First-principles data

Calculations on the etch step (*Ge)2(*GeH)Ge(OH) + HF(g) → (*Ge)2(*GeH)GeF + H2O(g) (HF replacing OH) on germanium (100)-(2×1) surface whose dimers each carry one OH and one H, with OH always on the same side of the row (the Ge whose 1.80 Å bond is severed, initially bonded to O (1.80 Å) and Ge (2.44, 2.45, 2.52 Å), simulation cell of 1.28 nm²) with transition-state theory on HSE06-D3(BJ)//r2SCAN+rVV10 with a ωB97M-V cluster correction (remark: r2SCAN+rVV10 missed its lab check on barriers) yield a log10 of the reaction rate per free site in s⁻¹ from the gas phase at 1 Torr and 250 °C of 2.4, a log10 of the reaction rate per free site in s⁻¹ from the gas phase at 1 Torr and 600 °C of 2.2, a base-10 logarithm of the first-order rate constant in s⁻¹ for reaction of the adsorbed reactant at 25 °C of 1.7, a base-10 logarithm of the first-order rate constant in s⁻¹ for reaction of the adsorbed reactant at 250 °C of 6.2 and a base-10 logarithm of the first-order rate constant in s⁻¹ for reaction of the adsorbed reactant at 600 °C of 8.5. Calculations on the etch step (*O)3SiF + H(g) → (*O)2SiF• + *OH (H• breaking the Si-O back bond, from the O side) on α-cristobalite SiO2(101) with 4.9 F per nm² (1.63 nm² cell) with transition-state theory on rev-vdW-DF2//r2SCAN+rVV10 (remark: r2SCAN+rVV10 missed its lab check on barriers; a lower path may exist; semilocal DFT tends to lower or remove radicals' barriers) yield a log10 of the reaction rate per free site in s⁻¹ from the gas phase at 1 Torr and 25 °C of -18.9, a log10 of the reaction rate per free site in s⁻¹ from the gas phase at 1 Torr and 250 °C of -8.6 and a log10 of the reaction rate per free site in s⁻¹ from the gas phase at 1 Torr and 600 °C of -3.1. Calculations on the ligand transfer F* + Ga(CH3)3 → CH3* + GaF(CH3)2, which hands CH3 to a top Al atom (originally bonded to 2 O and 2 F) on amorphous Al2O3 with 7.2 F/nm² (lateral cell area of 1.11 nm²) with transition-state theory on HSE06-D3(BJ)//r2SCAN+rVV10 (remark: r2SCAN+rVV10 missed its lab check on barriers; a higher saddle may lie on the way; one patch of a glass that a learned potential made; the products lie above the transition state; the saddle may be that of another motion; the surface is metastable, as it has a lower form) yield a log10 of the reaction rate per free site (s⁻¹) from the gas at 1 Torr and 250 °C of 3.9, a log10 of the reaction rate per free site (s⁻¹) from the gas at 1 Torr and 350 °C of 3.2, a log10 of the first-order rate constant in s⁻¹ for reaction of the adsorbed reactant at 150 °C of 10.6, a log10 of the first-order rate constant in s⁻¹ for reaction of the adsorbed reactant at 250 °C of 11.0 and a log10 of the first-order rate constant in s⁻¹ for reaction of the adsorbed reactant at 350 °C of 11.3. Calculations on the reaction O-H* + Si2Cl6 → O-Si(SiCl3)Cl2* + HCl (first ligand exchange; SiCl3 = trichlorosilyl) on OH-terminated 4H-SiC(0001) with one OH per surface Si (periodic cell with a 0.98 nm² cross section) with transition-state theory on HSE06-D3(BJ)//r2SCAN+rVV10 (remark: r2SCAN+rVV10 missed its lab check on barriers; on the hexagonally stacked one of this polytype's two terraces) yield a log10 of the reaction rate per free site (s⁻¹) from the gas phase at 1 Torr and 100 °C of -16.7, a log10 of the reaction rate per free site (s⁻¹) from the gas phase at 1 Torr and 200 °C of -13.3, a log10 of the reaction rate per free site (s⁻¹) from the gas phase at 1 Torr and 300 °C of -11.1, a log10 of the reaction rate per free site (s⁻¹) from the gas phase at 1 Torr and 400 °C of -9.6, a log10 of the first-order rate constant in s⁻¹ for barrier crossing from the adsorbed state at 100 °C of -12.0 and a log10 of the first-order rate constant in s⁻¹ for barrier crossing from the adsorbed state at 200 °C of -7.1.